When Si substituting for C (site 4 of 4) in Ta7VC8 [P-1] (1 in 16) is calculated with HSE06, the D(E) averaged from about 0.4 eV below to about 0.4 eV above E_F is 0.260 states/eV per atom.